r2SCAN+rVV10 gives trigonal LaYCu2O4 [P-3m1, No. 164] (remark: doubtful: it includes the strain energy of another functional's geometry) an energy of formation of -2.57 eV per atom. LDA predicts that trigonal Hf2VS3Te3 [P3m1, No. 156] (remark: doubtful: it includes the strain energy of another functional's geometry) has an energy of formation of -0.96 eV per atom. r2SCAN predicts that AlScIn2N4 [R-3m] has an energy of formation of -0.78 eV per atom. PET-MAD-S 1.6+D3(BJ) (machine-learned potential) gives CaGeF6 [Fm-3m] an energy of formation of -3.31 eV per atom. r2SCAN gives Mo2Ru3Ag3 [Amm2] an energy of formation of 0.42 eV per atom. r2SCAN gives orthorhombic WSO2 [Cmmm, No. 65] an energy of formation of -1.29 eV per atom. LDA predicts that orthorhombic La2PdCu [Amm2, No. 38] has an energy of formation of -0.43 eV per atom. HSE06 predicts that Ag2CdGeS4 [I-42m] has an energy of formation of -0.43 eV per atom.